| Crystal | Symmetry | Case | Method | Remark | Result |
|---|---|---|---|---|---|
| GeRu2Ti | - | thin (110)-oriented layer, about 8 Å thick, with Pb for the outermost Ge | MS-PBEl | - | density of states within about 0.2 eV of the Fermi level 0.592 states/eV per atom |
| (11-20) GeLaSeY surface | R3m, No. 160 | 8.4 Å film | GGA-PBEsol | - | density of states within about 0.2 eV of the Fermi level 0.576 states/eV per atom |
| CoPt3Ni3 | Imm2 | (010) surface, 9.0 Å film | GGA-PBEsol | - | density of states within about 0.2 eV of the Fermi level 1.397 states/eV per atom; spin polarisation near the Fermi level -58.07 %; largest spin moment on one atom 2.019 μB |
| (101) Al3CoRu2 surface | P4/mmm, No. 123 | 8.4 Å film | GGA-PBEsol | doubtful | density of states within about 0.2 eV of the Fermi level 0.802 states/eV per atom |
| (100) BiInMg2 surface | Pmmn, No. 59 | 8.0 Å film | vdW-DF3-opt1 | doubtful | density of states within about 0.2 eV of the Fermi level 0.415 states/eV per atom |
| (10-10) In3Ir2Sc3 surface | P-62m, No. 189 | 19.2 Å film | BEEF-vdW | doubtful | density of states within about 0.2 eV of the Fermi level 0.625 states/eV per atom |
| Y2PdGa2 | C2/m | (010) surface, 6.4 Å film | BEEF-vdW | - | density of states within about 0.2 eV of the Fermi level 0.977 states/eV per atom |
| (110) Ba3Ge4Pd2 surface | C2/m, No. 12 | 15.9 Å film | HSE12s | - | density of states within about 0.2 eV of the Fermi level 0.466 states/eV per atom |
| Sc4Au3Ge | R-3m | (10-10) surface, 4.1 Å film | r2SCAN meta-GGA | - | density of states within about 0.2 eV of the Fermi level 0.870 states/eV per atom |
| Ga3Pd | - | thin (100)-oriented layer, about 8 Å thick, with Cd for the outermost Ga | GGA-PBEsol | - | density of states within about 0.2 eV of the Fermi level 0.376 states/eV per atom |
| (10-11) In2Sn7 surface | P-31m, No. 162 | 8.5 Å film | GGA-PBEsol | - | density of states within about 0.2 eV of the Fermi level 0.516 states/eV per atom |
| Fe2Ge | I4/mmm, No. 139 | - | r²SCAN+rVV10 | - | density of states within about 0.2 eV of the Fermi level 0.566 states/eV per atom; mean Fermi velocity 4.877 10⁵ m/s; spin polarisation near the Fermi level -49.47 %; largest spin moment on one atom 2.748 μB |